{"compound": "amorphous In-Ga oxide (In:Ga = 2:1)", "system": "O atom (bonded to 2 In and 1 Ga; 2.89 Å from the defect) at an O vacancy holding one H (charge +1; as H on metal; the missing O was bonded to 1 In and 2 Ga; nearest metals Ga at 1.8 Å, Ga at 2.0 Å, In at 2.6 Å, In at 3.3 Å and In at 3.3 Å)", "method": "DFT-r2SCAN", "remark": "such values missed their lab check; a learned potential made the glass", "quadrupole coupling C_Q of ¹⁷O [MHz]": 3.57, "field-gradient asymmetry η": 0.12}
{"compound": "amorphous In-Zn mixed oxide with a molar In-to-Zn ratio of 1:2", "system": "O atom (bonded to 1 In and 3 Zn at 1.96 to 2.09 Å), undefected host, quenched structure no. 4", "method": "LAK on r2SCAN geometries", "remark": "such values missed their lab check; a learned potential made the glass", "quadrupole coupling C_Q of ¹⁷O [MHz]": 1.64}
{"compound": "amorphous In-Zn mixed oxide with a molar In-to-Zn ratio of 1:3", "system": "O atom (bonded to 1 In and 2 Zn at 1.85 to 2.06 Å), undefected host, quenched structure no. 6", "method": "r2SCAN with semicore states", "remark": "such values missed their lab check; a learned potential made the glass", "quadrupole coupling C_Q of ¹⁷O [MHz]": 4.84}
{"compound": "amorphous InGaZnO_x (In/Ga/Zn molar ratio 3/2/1)", "system": "O atom (bonded to 1 In, 2 Ga and 1 Zn; to 1 In, 1 Ga and 1 Zn without the defect; 2.75 Å from the defect) at interstitial H (charge -1; as H on metal; nearest metals In at 1.8 Å, In at 2.2 Å, Ga at 3.0 Å, Zn at 3.6 Å and In at 3.7 Å)", "method": "DFT-r2SCAN", "remark": "such values missed their lab check; a learned potential made the glass; usually not the lowest form at this charge; includes a lasting rearrangement of the glass", "quadrupole coupling C_Q of ¹⁷O [MHz]": 3.33, "field-gradient asymmetry η": 0.30}
{"compound": "amorphous InGaZnO_x (In/Ga/Zn molar ratio 3/1/2)", "system": "O atom (bonded to 2 In and 2 Zn; 2.67 Å from the defect) at an O vacancy (charge 0; the missing O was bonded to 3 In and 1 Ga; nearest metals In at 1.9 Å, In at 2.1 Å, In at 2.3 Å, Ga at 2.9 Å and Zn at 3.3 Å)", "method": "LAK on r2SCAN geometries", "remark": "such values missed their lab check; a learned potential made the glass", "quadrupole coupling C_Q of ¹⁷O [MHz]": 2.17}
{"compound": "amorphous Ga-Zn oxide (Ga:Zn = 1:1)", "system": "O atom (bonded to 2 Ga and 1 Zn at 1.84 to 1.95 Å), defect-free, quenched sample 5", "method": "r2SCAN with semicore states", "remark": "such values missed their lab check; a learned potential made the glass", "quadrupole coupling C_Q of ¹⁷O [MHz]": 6.52}
{"compound": "amorphous Ga-Zn mixed oxide with a molar Ga-to-Zn ratio of 2:1", "system": "O atom (bonded to 2 Ga and 2 Zn; 3.70 Å from the defect) at interstitial H (charge +1; as a hydroxyl; nearest metals Ga at 2.3 Å, Zn at 2.4 Å, Ga at 2.5 Å, Ga at 2.5 Å and Zn at 2.6 Å)", "method": "HSE06 on r2SCAN geometries", "remark": "such values missed their lab check; a learned potential made the glass", "quadrupole coupling C_Q of ¹⁷O [MHz]": 3.68}
{"compound": "amorphous Ga2O3", "system": "O atom (bonded to 3 Ga at 1.84 to 2.10 Å) (the lower in coupling of 2 such), defect-free, quenched sample 7", "method": "LAK on r2SCAN geometries", "remark": "such values missed their lab check; a learned potential made the glass", "quadrupole coupling C_Q of ¹⁷O [MHz]": 4.18}
{"compound": "amorphous InGaZnO_x (In/Ga/Zn molar ratio 5/1/6)", "system": "O atom (bonded to 1 Ga and 3 Zn; 3.26 Å from the defect) at interstitial H (charge -1; as a hydroxyl; nearest metals Zn at 2.5 Å, Zn at 2.6 Å, Ga at 2.7 Å, In at 2.7 Å and In at 2.8 Å)", "method": "DFT-r2SCAN", "remark": "such values missed their lab check; a learned potential made the glass; it may ionize in a larger cell; metals trap two of the electrons, and in HSE06 such forms are almost never as stable as charge +1; includes a lasting rearrangement of the glass", "quadrupole coupling C_Q of ¹⁷O [MHz]": -3.49, "field-gradient asymmetry η": 0.78}
{"compound": "amorphous In-Ga oxide (In:Ga = 1:2)", "system": "O atom (bonded to 1 In and 2 Ga; 3.35 Å from the defect) at interstitial H (charge -1; as H on metal; nearest metals Ga at 1.6 Å, Ga at 2.0 Å, Ga at 2.9 Å, Ga at 3.0 Å and In at 3.1 Å)", "method": "LAK on r2SCAN geometries", "remark": "such values missed their lab check; a learned potential made the glass; usually not the lowest form at this charge", "quadrupole coupling C_Q of ¹⁷O [MHz]": 4.98}
{"compound": "amorphous InGaZnO_x (In/Ga/Zn molar ratio 2/1/3)", "system": "O atom (bonded to 4 Zn at 1.96 to 2.02 Å), undefected host, quenched structure no. 4", "method": "LAK on r2SCAN geometries", "remark": "such values missed their lab check; a learned potential made the glass", "quadrupole coupling C_Q of ¹⁷O [MHz]": -2.49}
{"compound": "amorphous In-Ga oxide (In:Ga = 1:5)", "system": "O atom (bonded to 3 Ga; 2.88 Å from the defect) (the lower in coupling of 2 such) at an O vacancy holding two H (charge 0; as two H on metals; the missing O was bonded to 3 Ga; nearest metals Ga at 1.9 Å, Ga at 1.9 Å, Ga at 2.1 Å, Ga at 3.1 Å and Ga at 3.6 Å)", "method": "HSE06 on r2SCAN geometries", "remark": "such values missed their lab check; a learned potential made the glass", "quadrupole coupling C_Q of ¹⁷O [MHz]": 5.28}
{"compound": "amorphous Ga-Zn mixed oxide with a molar Ga-to-Zn ratio of 1:5", "system": "O atom (bonded to 1 Ga and 3 Zn; 3.31 Å from the defect) at an O vacancy holding one H (charge +1; as H on metal; the missing O was bonded to 1 Ga and 3 Zn; nearest metals Zn at 1.9 Å, Ga at 2.0 Å, Zn at 2.0 Å, Zn at 2.4 Å and Zn at 3.1 Å)", "method": "HSE06 on r2SCAN geometries", "remark": "such values missed their lab check; a learned potential made the glass; the sign means little, as η is near 1", "quadrupole coupling C_Q of ¹⁷O [MHz]": -3.46}
{"compound": "amorphous InGaZnO_x (In/Ga/Zn molar ratio 3/1/1)", "system": "O atom (bonded to 3 In and 1 Zn; 3.37 Å from the defect) at an O vacancy (charge +2; the missing O was bonded to 3 In and 1 Zn; nearest metals In at 2.2 Å, In at 2.4 Å, Zn at 2.7 Å, In at 2.7 Å and Zn at 2.9 Å)", "method": "DFT-r2SCAN", "remark": "such values missed their lab check; a learned potential made the glass", "quadrupole coupling C_Q of ¹⁷O [MHz]": 1.63, "field-gradient asymmetry η": 0.77}
{"compound": "amorphous Ga-Zn mixed oxide with a molar Ga-to-Zn ratio of 5:1", "system": "O atom (bonded to 2 Ga and 1 Zn; 2.60 Å from the defect) at interstitial H (charge +1; as a hydroxyl; nearest metals Ga at 2.4 Å, Zn at 2.6 Å, Ga at 2.6 Å, Zn at 3.1 Å and Ga at 3.1 Å)", "method": "DFT-r2SCAN", "remark": "such values missed their lab check; a learned potential made the glass; includes a lasting rearrangement of the glass", "quadrupole coupling C_Q of ¹⁷O [MHz]": 4.71, "field-gradient asymmetry η": 0.36}
{"compound": "amorphous In-Zn mixed oxide with a molar In-to-Zn ratio of 2:1", "system": "O atom (bonded to 4 In; to 3 In without the defect; 3.72 Å from the defect) at an O vacancy (charge +2; the missing O was bonded to 4 In; nearest metals In at 2.4 Å, In at 2.4 Å, In at 2.7 Å, In at 2.9 Å and Zn at 3.6 Å)", "method": "LAK on r2SCAN geometries", "remark": "such values missed their lab check; a learned potential made the glass", "quadrupole coupling C_Q of ¹⁷O [MHz]": 1.96}